We ran HSE on CuS2Y (#62) and found that its calculated direct band gap is 2.196 eV.
When Al7BP8 (#160) is calculated with r²SCAN, the calculated band gap is 1.26 eV.
When ordered Cd0.5Hg0.5ZrS3 (#155) (+1.6% biaxial strain in the (0001) plane) is calculated with GGA-PBEsol, the total energy per atom referenced to zero strain is 4.968 meV per atom and the ⟨σ_∥⟩ (tension positive) is 2.297 GPa.
When AsMn3Ni3P2 (#174) is calculated with WC, the DOS near E_F (about ±0.2 eV) is 0.648 states/eV per atom, the spin polarization ratio near the Fermi energy is -55.10 % and the largest atomic spin magnetic moment is 2.352 μ_B.
When CoPdRuSi6 (#107) is calculated with MACE-MPA-0 (machine-learned potential), the bulk modulus B_0 is 159 GPa.
When AuAlSe2 (R3m) is calculated with GGA-PBEsol, the mass per unit volume is 6.377 g cm⁻³, the mean nearest-neighbour distance is 2.438 Å, the lattice parameter along the a axis is 4.208 Å, the lattice parameter c is 19.45 Å and the average distance from the Se site to its 4 nearest neighbors is 2.547 Å.
When ordered Sn0.25Ge0.75 (#115) (-1% biaxial strain in the (110) plane) is calculated with GGA-PBE, the mean atomic volume is 27.2 Å³/atom.
When BiSe4V (#187) is calculated with optB88-vdW, the magnetic moment is 0.17 μB/atom.
When B1 SeY (-3% biaxial strain in the (001) plane) is calculated with MACE-MPA-0 (machine-learned potential) (remark: without LO-TO splitting), the highest Γ-point phonon frequency is 210 cm^-1.
When LiNbO3-type MgO3Si is calculated with DFT-LDA, the calculated direct band gap is 5.119 eV. As measured, MgO3Si (enstatite, Pbca) has a band gap of 8.8 eV (300 K, normal-incidence specular reflectance).
When a sheet of Ga6Se5S is calculated with GGA-PBE (remark: doubtful), the E_vac − E_CBM is 3.64 eV.
When Ba3HfO9Zr2 (#164) is calculated with PW91 (remark: doubtful: it includes the strain energy of another functional's geometry), the enthalpy of formation is -3.57 eV/atom.
When C2N3Nb2Ti3 (#44) is calculated with LAK (remark: doubtful: it includes the strain energy of another functional's geometry), the enthalpy of formation is -1.26 eV/atom.
When MnCo (Pm-3m) is calculated with DFT-LDA, the magnetic moment is 1.95 μB/atom.
When Ti2SiGe (Pmma) (+4.5% biaxial strain in the (100) plane) is calculated with r²SCAN, the DOS near E_F (about ±0.2 eV) is 0.334 states/eV per atom.
When cubic GeTe (Fm-3m) is calculated with GW (G0W0@PBE), the calculated band gap is 0.55 eV. Experiment gives GeTe (R3m) an optical gap of 0.5 eV.